Simulation summary

| crystal | space group | theory | onset of opposite-spin states below the top of the valence band [eV] | opposite-spin conduction band edge above the CBM [eV] |
|---|---|---|---|---|
| KNaNbF₆ | C2/c, monoclinic | DFT-r2SCAN | 5.52 | 0.44 |
| CuSb₂Xe₂F₁₆ | P2₁/c, monoclinic | r2SCAN+U+rVV10 | 0.02 | 0.99 |
| Ba₂MgMo₄O₁₀(SeO₃)₄ | P1, triclinic | r2SCAN+U | 1.47 | 0.04 |
| EuH₂ | Pnma, orthorhombic | DFT-r2SCAN | 2.86 | 0.48 |
| C₂H₆O₆P₂Pu | P2₁/c, monoclinic | r2SCAN+rVV10 | 1.03 | 0.97 |
| RbHgNpTe3 | Cmcm | r2SCAN+rVV10 | 0.87 | 0.06 |
| Mn₂Fe₃Sb(PO₄)₆ | R3, rhombohedral | r2SCAN+U | 0.39 | 0.10 |
| V₆O₁₁ | P-1, triclinic | r2SCAN+U | 1.86 | 0.81 |
| La₂CoMnO₆ | P2₁/c, monoclinic | r2SCAN+U | 0.10 | 0.86 |
| CuUCl6 | C2/m | r2SCAN+U+rVV10 | 0.08 | 0.33 |
| Ac₂MnInO₆ | C2/m, monoclinic | r2SCAN+U | 1.53 | 1.73 |
| Na2Mn(SO4)2·4H2O | P21/c | r2SCAN+U | 1.33 | 0.18 |
| FrCe₂Br₈ | P-1, triclinic | r2SCAN+U | 0.54 | 1.63 |
| Li₂CrVO₄ | P2/m, monoclinic | r2SCAN+U | 0.72 | 0.95 |
| InTiVBr₆ | C2, monoclinic | r2SCAN+U+rVV10 | 0.31 | 0.72 |
| CaCuSi4O10 | P4/ncc | r2SCAN+U | 0.60 | 1.79 |
| Hg3USe2Cl6 | C2/m | r2SCAN+rVV10 | 1.47 | 0.00 |
| MgCo₂V₂O₈ | Pm, monoclinic | r2SCAN+U | 0.09 | 0.02 |
| Cs₃NpBr₆ | P2₁/c, monoclinic | r2SCAN+U | 1.59 | 0.73 |
| GdGaGe₂O₇ | P2₁/c, monoclinic | DFT-r2SCAN | 0.02 | 0.06 |
| CrV₂O₅ | Cc, monoclinic | r2SCAN+U | 2.39 | 0.89 |
| AgFeF₅ | C2/c, monoclinic | r2SCAN+U | 0.19 | 1.90 |
| Ca₈Zn₃CoSi₈O₂₈ | P-4, tetragonal | r2SCAN+U | 0.84 | 0.02 |
| K2UBr6 | P-31m | r2SCAN+rVV10 | 1.57 | 0.88 |
| Fr2NaRuF6 | Fm-3m | DFT-r2SCAN | 0.37 | 1.33 |
| MgMnV₄O₁₂ | C2, monoclinic | r2SCAN+U | 1.30 | 0.05 |
| Gd(OH)2Cl | Pnma | r2SCAN+rVV10 | 0.01 | 0.04 |
| elpasolite Cs₂KEuF₆ | - | DFT-r2SCAN | 2.09 | 3.73 |
| C₃₄H₂₄F₆MnN₄O₈ | P-1, triclinic | r2SCAN+rVV10 | 1.39 | 0.04 |
| NiPdPuO₆ | P-31c, trigonal | r2SCAN+U | 0.56 | 0.43 |
| KBaVCl₆ | P-31c, trigonal | r2SCAN+U+rVV10 | 0.70 | 1.21 |
| NaIn₂VF₆ | R-3m, rhombohedral | r2SCAN+U | 0.78 | 1.06 |